Calculated properties

formula, space group, system, theory, remark, smallest-magnitude principal component of A(²⁷Al) [MHz], aluminum-27 A-tensor principal value ranked second by magnitude [MHz], aluminum-27 A-tensor principal value with the largest magnitude [MHz]
aluminium nitride, -, "H in an interstitial position neighboring Zr at the Al position, charge -1, spin 1/2, about Cs symmetry, nucleus: Al with 4 N at 1.83 to 1.91 Å, 5.31 Å from the atom with the most spin", HSE06 hybrid DFT, the isotropic part lacks core polarization, 18.1, 18.1, 20.9
α-aluminum(III) oxide, "R-3c, #167", "Co in an interstitial position, charge 0, spin 1/2, about C1 symmetry, nucleus: Al with 6 O at 1.89 to 1.95 Å, 2.31 Å from the atom with the most spin", HSE06 hybrid DFT, this charge is never the stable one; the isotropic part lacks core polarization, -11.1, -14.8, -14.9